First-principles data

formula	space group	system	theory	calculated part of the gap that surface states fill [eV]	calculated reach of filled surface states into the gap [eV]	calculated reach of empty surface states into the gap [eV]
Ca3MgCdO5	Cm	face: (3 0 1)	a search for surface states (r2SCAN)	0.75	0.10	0.66